Task: estimate the r²SCAN+U result for Y7Cu16MoO32 (space group #5) (remark: the magnetic order is undecided).
Answer: net spin moment 0.02 μ_B/atom